{"formula": "alpha-Si3N4", "case": "K_{Si} center, at the 6c position, 4 × N at ⟨d⟩ = 1.74 Å", "xc": "r2SCAN meta-GGA", "shortest K–N bond length, q = -3 [angstrom]": 2.49, "K displacement from the ideal lattice site, charge state -3 [angstrom]": 2.37}